Calculated properties

crystal & space group & theory & volume [Å³/atom] \\
\hline
HfZrTi$_{2}$Si$_{4}$ & Pmmm & DFT-PBEsol & 15.8 \\